Calculated properties

band alignment in G0W0 (on r2SCAN's bands) gives a (110)-oriented MgTaO4 surface [P-1, triclinic] a G0W0 ionization potential of 8.01 eV and a depth of the G0W0 quasiparticle conduction band edge below the vacuum level of 2.41 eV.
band alignment in G0W0 (on r2SCAN's bands) predicts that the (001) surface of SbS2 [C2/m] has a G0W0 ionization potential of 5.76 eV and an E_vac − E_CBM (G0W0, most stable face) of 4.12 eV.
band alignment in G0W0 (on r2SCAN's bands) gives a (101)-oriented calcium-ferrite-type CaGa2O4 surface [Pnma, orthorhombic] a G0W0 ionization potential of 8.99 eV and a depth of the G0W0 quasiparticle conduction band edge below the vacuum level of 3.21 eV.
band alignment in G0W0 (on r2SCAN's bands) gives the (110) surface of CaSn4Te5 [I4/mmm] (remark: about 0.8 eV more on a face of like energy) a G0W0 ionization potential of 4.51 eV, a depth of the G0W0 quasiparticle conduction band edge below the vacuum level of 3.88 eV, a G0W0 valence band offset (hole barrier) from InP at the most stable surface of -1.48 eV and a G0W0 limiting barrier height from InP of -1.48 eV.